RPA@r2SCAN predicts that AgAuNiSb (No. 156) (remark: doubtful: it includes the strain energy of another functional's geometry) has an E_form of 0.23 eV/atom.

DFT (PBEsol) gives IrF₃ (No. 167) (remark: doubtful) an electron effective mass m* of 9.12 m_e.